Calculated properties

DFT (PBEsol) gives ZnHg3S2Te2 [R3m] (remark: without LO-TO splitting) a highest zone-center phonon frequency of 272 cm⁻¹.

hybrid DFT (HSE06) gives MoNiAl₂ [P4mm] (remark: doubtful: it includes the strain energy of another functional's geometry) a formation energy of -0.1 eV per atom.

DFT-LDA predicts that TiMo2AlC2 [P63/mmc] has a computed band gap of 0.0 eV.

PET-OMAD-S+D3(BJ) (machine-learned potential) gives GePTe₃ [R-3] a lowest optical phonon at the zone centre (negative if imaginary) of -32.98 cm⁻¹.

DFT (r2SCAN) gives BaMgAg [P4/nmm] a resistivity at 300 K of 40 μΩ cm.

r2SCAN+SOC gives Au2CuVTe4 [P-42m] a formation energy of -0.2 eV per atom.

RPA@r2SCAN gives Hf₂PtSe₆ [R-3] a formation energy of -1.1 eV per atom.

hybrid DFT (HSE06) gives Sc₂S [P4/nmm] (+1.5% (100) biaxial strain, out-of-plane dimension fixed) (remark: without LO-TO splitting) a highest zone-center phonon frequency of 338 cm⁻¹.

r2SCAN+rVV10 gives Cd6S3Se2Te [P3m1] a hole mass (harmonic mean over directions) of 0.297 m_e.

DFT (PBEsol) predicts that GeSi₄C₄Sn [P3m1] has a computed band gap of 0.0 eV.

DFT (r2SCAN) gives MgPtPdSi [F-43m] a density of 10.19 g/cm³, a mean distance to the nearest neighbour of 2.656 Å, a lattice constant a of 6.133 Å and a mean distance from the Si site to its 8 nearest neighbours of 2.656 Å.

hybrid DFT (HSE06) predicts that Ta₂MoIr [Fm-3m] (in the Ta₂NbIr lattice) has a lowest optical phonon at the zone centre (negative if imaginary) of 128.7 cm⁻¹.

DFT (PBEsol) predicts that Rh₃Zn₅ [Cmmm] has a lowest optical phonon at the zone centre (negative if imaginary) of 64.41 cm⁻¹.

PET-OMAD-S+D3(BJ) (machine-learned potential) gives SnHfO₃ [R3m] a shear modulus (Hill average) of 55.88 GPa, a Young's modulus (Hill average) of 146.5 GPa, a highest zone-centre vibration of the computed cell of 812.3 cm⁻¹, a Poisson's ratio (Hill average) of 0.311, a longitudinal speed of sound in a polycrystal of 4.948 km/s and a transverse speed of sound in a polycrystal of 2.592 km/s.

MEAM (force field) gives CrCo₂Ni₂ [C2/m] a volume of 11 Å³ per atom.

r2SCAN+D3(BJ) predicts that MgAl₂Se₄ [I-42m] (+3% (001) biaxial strain, out-of-plane dimension fixed) has a lowest optical phonon at the zone centre (negative if imaginary) of 96.26 cm⁻¹, a mean electronic relative permittivity of 4.909, a long-wavelength refractive index (mean over directions) of 2.216 and a birefringence (extraordinary less ordinary index) of -0.089.

rVV10 predicts that Ge2SSe3 [Pm] (on the lattice of Hf2SSe3) (remark: doubtful: differences from other cells or methods may come from unequal k-meshes, smearings or other settings) has a lowest optical phonon at the zone centre (negative if imaginary) of 59.11 cm⁻¹.

MS1 gives GaAlBP₃ [P3m1] a volume of 17 Å³ per atom.

rVV10 predicts that TaMoSe₂Te₂ [P3m1] ((0001) in-plane biaxial strain of +1.6%) has a density of states within about 0.2 eV of the Fermi level of 0.544 states/eV per atom, an energy relative to the unstrained cell of 5.924 meV/atom and a mean in-plane stress, positive in tension of 2.342 GPa.

DFT (PBEsol) predicts that CdZn₃SnO₆ [R3m] has a shear modulus (Hill average) of 32.52 GPa, a Young's modulus (Hill average) of 90.47 GPa, an elastic constant C11 of 190.3 GPa, an elastic constant C12 of 130.7 GPa, an elastic constant C13 of 103.8 GPa and an elastic constant C33 of 188.0 GPa.

r2SCAN+D3(BJ) gives KH4WNS4 [I-4] a mean electron effective mass of 1.01 electron masses.

DFT (r2SCAN) predicts that ZnMgO2 [Pmmn] has a volume of 10 Å³ per atom.

DFT (PBEsol) predicts that K₂NaNbSe₄ [I-42m] has a lowest optical phonon at the zone centre (negative if imaginary) of 60.16 cm⁻¹, a mean electronic relative permittivity of 5.264 and a long-wavelength refractive index (mean over directions) of 2.294.

hybrid DFT (HSE06) predicts that Rb₃O₄F [I4/mmm] has a lowest optical phonon at the zone centre (negative if imaginary) of 31.97 cm⁻¹.